Simulation summary

Task: estimate the rev-vdW-DF2 result for WOF4(a) → WOF3(a) + F(a) on Si-terminated t-WSi2(112) predosed to a coverage of 7.2 H atoms/nm² (1.24 nm² cell) (remark: the barrier may be too high, as the path starts above the reactants' lowest state; the layer rearranges into a higher form than its reference, and a lower one may exist).
Answer: TS W···F distance (bond cleavage) 2.03 Å, magnitude of the TS imaginary frequency with the slab atoms held fixed 53 cm^-1, net Bader charge on the adsorbate in the activated complex -0.42 e and ZPE difference between transition state and initial state -0.02 eV